Relaxed structures from a DFT study of the aqueous oxidation of the Si-Sb bond of SiH2(OH)-SbH2 (a cluster model of antimony-doped silicon) by ClO⁻; 3 further explicit waters

They can include metastable forms and fragments. Learned potentials proposed many of the starting structures.

The reactants' complex (1 Cl, 11 H, 5 O, 1 Sb and 1 Si atoms, charge -1, singlet), relaxed in B3LYP-D4 in a continuum of water:
19
pbc="F F F"
O -0.641 -0.289 -1.566
Si -1.889 0.347 -0.683
Sb -1.004 1.33 1.557
O 0.998 -1.595 -0.1
Cl 1.815 -2.82 -0.947
O -0.638 -2.552 1.791
O 1.474 1.596 -1.947
O 2.56 0.493 0.406
H 0.022 -0.864 -1.034
H -2.905 -0.695 -0.36
H -2.537 1.367 -1.545
H -2.574 1.931 1.926
H -0.568 2.808 0.794
H -0.014 -2.218 1.087
H -0.885 -1.754 2.282
H 0.696 1.003 -1.973
H 1.929 1.314 -1.122
H 2.157 0.925 1.175
H 2.005 -0.328 0.259

The products' complex (1 Cl, 11 H, 5 O, 1 Sb and 1 Si atoms, charge -1, singlet), relaxed in B3LYP-D4 in a continuum of water:
19
pbc="F F F"
O 0.357 2.144 0.651
Si 0.826 1.091 1.839
Sb -0.719 -1.979 1.437
O 0.875 -0.45 1.338
Cl -3.004 -3.535 1.162
O -1.677 1.167 -0.87
O 1.995 -0.887 -1.052
O -0.018 -0.035 -2.685
H -0.421 1.859 0.104
H 2.174 1.564 2.245
H -0.106 1.213 2.996
H -1.844 -0.697 1.667
H -0.828 -1.847 -0.27
H -2.014 0.44 -0.321
H -1.12 0.718 -1.557
H 1.628 -0.715 -0.14
H 2.798 -0.348 -1.107
H 0.342 0.619 -3.303
H 0.755 -0.323 -2.133

An intermediate (1 Cl, 11 H, 5 O, 1 Sb and 1 Si atoms, charge -1, singlet), relaxed in B3LYP-D4 in a continuum of water:
19
pbc="F F F"
O 0.822 0.565 -0.82
Si 1.335 -1.03 -0.76
Sb -0.158 -1.583 1.628
O 2.073 -1.02 -2.4
Cl 3.442 0.011 -2.652
O -2.567 1.229 0.902
O 0.051 1.982 1.391
O -1.787 0.834 -1.719
H 0.596 1.016 0.032
H 0.475 -2.095 -1.352
H 2.606 -1.294 -0.04
H 0.595 -3.128 1.827
H 0.933 -0.879 2.772
H -2.377 1.043 -0.05
H -2.575 0.352 1.321
H -0.911 1.762 1.322
H 0.348 1.536 2.2
H -2.071 -0.015 -2.091
H -0.83 0.714 -1.512

An intermediate (1 Cl, 11 H, 5 O, 1 Sb and 1 Si atoms, charge -1, singlet), relaxed in B3LYP-D4 in a continuum of water:
19
pbc="F F F"
O 2.453 0.838 0.162
Si 2.173 0.513 -1.405
Sb -0.427 -2.35 1.998
O 1.195 -0.856 -1.625
Cl 1.814 -2.332 -1.005
O -2.115 -0.395 -0.635
O 0.317 1.212 1.654
O -1.365 2.209 -0.29
H 1.663 1.008 0.766
H 1.325 1.511 -2.089
H 3.481 0.286 -2.044
H -1.865 -2.567 2.943
H -1.082 -3.363 0.758
H -1.667 -0.855 0.117
H -3.06 -0.562 -0.491
H -0.033 0.294 1.727
H -0.296 1.651 1.012
H -0.824 2.464 -1.054
H -1.687 1.296 -0.497
